DFT results

DFT-PBEsol predicts that SrPtTeO6 [P312] has a calculated direct band gap of 2.402 eV.